Simulation summary

Hf2RuSi2 in P4/mbm by HSE12s → calculated band gap Eg 0.00 eV
NaCd4As3(11-20) in R-3m, d_slab = 4.4 Å by DFT-LDA → calculated band gap Eg 0.62 eV
SrZn2Al5(010) in Immm, d_slab = 18.3 Å by HSE → calculated band gap Eg 0.00 eV
La3PdSn3Ge2(10-10) in P-62m, d_slab = 6.6 Å by HSE → calculated band gap Eg 0.00 eV
Co3CuAl4 in P4/mmm by HSE → calculated band gap Eg 0.00 eV
YScIr6B in F-43m by HSE → calculated band gap Eg 0.00 eV
Rb2NaMnF6(100) in I4/mmm, d_slab = 11.7 Å by HSE → calculated band gap Eg 3.60 eV
PdNi4 in C2/m by DFT-LDA → calculated band gap Eg 0.00 eV
AgCu9 in P4/m, (101) surface, 12.2 Å film by HSE → calculated band gap Eg 0.00 eV
CaIn2(11-20) in P63/mmc, d_slab = 4.9 Å by r²SCAN → calculated band gap Eg 0.00 eV
Hf2WIrO8 in Cmm2, (010) surface, 10.2 Å film by r2SCAN-L → calculated band gap Eg 0.00 eV
TaMoIr3Co3 in Amm2 by vdW-DF-cx → calculated band gap Eg 0.00 eV
K2CuO2 in I4/mmm by PBEsol+U → calculated band gap Eg 0.00 eV
Fe7Si(100) in I4/mmm, d_slab = 3.9 Å by HSE → calculated band gap Eg 0.00 eV
VSe2 (vanadium(IV) selenide) in P-6m2, 2D form, number of layers: 2 by r2SCAN+D3(BJ) → calculated band gap Eg 0.29 eV
CdSiSb2, (110) slab, around 9 Å in thickness, indices relative to the ordered structure's axes by HSE → calculated band gap Eg 0.69 eV
BaAgSbSe3(010) in P21/m, d_slab = 6.3 Å by HSE → calculated band gap Eg 1.31 eV
NaICl2(10-10) in P63/mmc, d_slab = 3.8 Å by HSE → calculated band gap Eg 3.15 eV
NiAu4Zn3(110) in P4/mmm, d_slab = 4.4 Å by GGA-PBEsol → calculated band gap Eg 0.00 eV
BP (boron monophosphide) in P63/mmc by HSE → calculated band gap Eg 1.13 eV [experimental value: BP (zincblende, F-43m): band gap = 2.1 eV (300 K)]
Y2Al3Si2(001) in C2/m, d_slab = 12.9 Å by HSE → calculated band gap Eg 0.00 eV
FeRh2Ge, (100) slab, ca. 8 Å thick, in the ordered crystal's own setting, outermost Fe sites occupied by Ru by HSE12 → calculated band gap Eg 0.00 eV
Sr2NiSbO6 in Fm-3m by SCAN → calculated band gap Eg 0.00 eV
Sc3Ir2Ni(101) in P4/mmm, d_slab = 9.0 Å by GGA-PBEsol → calculated band gap Eg 0.00 eV